Within r2SCAN ΔSCF, a Zr self-interstitial (Zr(i)) in monoclinic zirconia (P21/c) (charge 0, atom: Zr with 7 O at 2.14 to 2.44 Å and 3 Zr at 2.61 to 2.86 Å, part of the defect) (remark: such values missed their lab check, which had only other elements) is found to have a core-level Zr 3d binding-energy shift (relative to the perfect crystal) of -3.87 eV, an initial-state part of the Zr 3d shift (relative to the perfect crystal) of -2.68 eV and a final-state (screening) part of the Zr 3d shift (relative to the perfect crystal) of -1.19 eV.